CrB-type YGe (space group Cmcm, orthorhombic) by r2SCAN, for the best-conducting or the mean polarisation (remark: above a zero of ε1 at 1.38 eV that is too damped to count) => lowest plasmon energy for the most conductive or the average polarisation 15.13 eV
MgZn2N2 (space group P-3m1, trigonal) by r2SCAN meta-GGA => mass per unit volume 5.60 g cm⁻³, energy above the lowest-energy combination of other phases 30 meV atom⁻¹, cohesion energy 3.17 eV/atom